According to B2GP-PLYP-D3(BJ)//ωB97X-D3(BJ), the gas-phase ion-pair formation e⁻ + CH2OMe → OCH3⁺ (rearranged) + CH2⁻ + e⁻ (parent molecule: methoxymethyl radical) (remark: not checked against measurements) has a thermochemical threshold Eth(0 K) of 10.74 eV.

According to r2SCAN-D4//ωB97X-D3(BJ), the polar dissociation of an isolated AlF2(NH2) molecule to AlF2⁺ and NH2⁻ by electron impact (remark: not checked against measurements) has a thermochemical threshold Eth(0 K) of 12.62 eV.

At the PBE0-D3(BJ)//ωB97X-D3(BJ) level, the formation of the SiO(OH)⁺/H⁻ ion pair in electron collisions with free Si(O)H(OH) molecules (remark: not checked against measurements) shows a thermochemical threshold Eth(0 K) of 12.26 eV.

At the PBE0-D3(BJ)//ωB97X-D3(BJ) level, the gas-phase dissociative electron attachment e⁻ + Mo(EtCp)2H2 → Mo(EtCp)2H⁻ + H (remark: not checked against measurements) shows a thermochemical threshold Eth(0 K) of 2.09 eV.